quartz (silicon(IV) oxide) (P3₂21, trigonal), C atom occupying a Si lattice site neighboring a Ge atom occupying a Si lattice site (C_Si–Ge_Si), net magnetization 1 μB (q = +1), 0 μB (q = 0) by DD-r2SCAN (remark: one vibration describes it poorly; the carrier changes its orbital on the way; such barriers missed their lab check, and real ones can be far lower) → Marcus capture barrier (hole capture at charge 0) 0.00 eV
diamond cubic Si (Fd-3m), Au on Si's site next to Ga on Si's site, net spin 2 μB at charge 0 and 1 μB at charge -1 by HISS (remark: the spin is unsure; such barriers missed their lab check, and real ones can be far lower) → Marcus capture barrier (electron capture at charge 0) 0.26 eV, Marcus capture barrier (hole capture at charge -1) 0.65 eV
bixbyite diindium trioxide, Te atom occupying an O lattice site (Te_O), net magnetization 0 μB (q = +4), 1 μB (q = +3) by HISS (remark: it has rearranged away from the named sites; one charge is never the lowest (negative U); the host also self-traps holes; from an extrapolated curve; such barriers missed their lab check, and real ones can be far lower) → Marcus capture barrier (hole capture at charge +3) 0.29 eV
wurtzite AlN (P63mc), Li on Al's site, net spin 2 μB at charge 0 and 1 μB at charge -1 by DD-r2SCAN (remark: such barriers missed their lab check, and real ones can be far lower) → Marcus capture barrier (hole capture at charge -1) 0.17 eV
germanium, Ga on a lattice site neighboring In on a lattice site (Ga_Ge–In_Ge), net magnetization 1 μB (q = -1), 0 μB (q = -2) by DD-r2SCAN (remark: the pair isn't bound at some charges; from an extrapolated curve; such barriers missed their lab check, and real ones can be far lower) → Marcus capture barrier (electron capture at charge -1) 0.07 eV, classical capture barrier from the configuration-coordinate curves (hole capture at charge -2) 0.17 eV, Marcus capture barrier (hole capture at charge -2) 0.12 eV
4H-carborundum (P6₃mc, hexagonal), Ga atom occupying a Si lattice site neighboring a Si-site vacancy (Ga_Si–V_Si), first defect on the hexagonal (h) and second on the cubic (k) Si site, net magnetic moment 3 μB when the charge is -2 and 2 μB when it is -3 by HISS (remark: the spin is unsure; the pair isn't bound at some charges; such barriers missed their lab check, and real ones can be far lower) → Marcus capture barrier (electron capture at charge -2) 0.05 eV
gallium monophosphide, Nb atom occupying a Ga lattice site (Nb_Ga), net magnetization 1 μB (q = +1), 2 μB (q = 0) by HSE06 (remark: such barriers missed their lab check, and real ones can be far lower) → Marcus capture barrier (hole capture at charge 0) 0.32 eV
monoclinic hafnium(IV) oxide, Si atom occupying a Hf lattice site neighboring a W atom occupying a Hf lattice site (Si_Hf–W_Hf), net magnetization 1 μB (q = +3), 0 μB (q = +2) by HSE06 (remark: the same atoms are lower as another defect; the host also self-traps holes; from an extrapolated curve; such barriers missed their lab check, and real ones can be far lower) → Marcus capture barrier (hole capture at charge +2) 0.22 eV
tetragonal strontium titanium trioxide (I4/mcm, tetragonal), Tc atom occupying a Ti lattice site (Tc_Ti), net magnetization 1 μB (q = +2), 2 μB (q = +1) by r2SCAN (remark: the carrier changes its orbital on the way; depends on the cell's size; may include a distortion of the host itself; such barriers missed their lab check, and real ones can be far lower) → Marcus capture barrier (electron capture at charge +2) 0.08 eV, Marcus capture barrier (hole capture at charge +1) 0.02 eV
HfZrO4 (Pc), W on Hf's site next to interstitial H, net spin 1 μB at charge 0 and 2 μB at charge -1, in a metastable form at charge -1 by DD-r2SCAN (remark: the carrier changes its orbital on the way; one vibration describes it poorly; such barriers missed their lab check, and real ones can be far lower) → Marcus capture barrier (electron capture at charge 0) 0.00 eV
zinc-blende SiGe (F4̄3m, cubic), B atom occupying a Ge lattice site neighboring a Ge-site vacancy (B_Ge–V_Ge), ordered alloy, total magnetic moment 1 μB for q = 0 and 0 μB for q = -1 by HISS (remark: the same atoms are lower as another defect; the spin is unsure; a lower electronic state was found; such barriers missed their lab check, and real ones can be far lower) → Marcus capture barrier (hole capture at charge -1) 0.15 eV
gallium monoarsenide, Ta atom occupying a Ga lattice site (Ta_Ga), net magnetization 0 μB (q = +2), 1 μB (q = +1) by r2SCAN (remark: such barriers missed their lab check, and real ones can be far lower) → Marcus capture barrier (electron capture at charge +2) 1.66 eV, classical capture barrier from the configuration-coordinate curves (hole capture at charge +1) 0.01 eV, Marcus capture barrier (hole capture at charge +1) 0.01 eV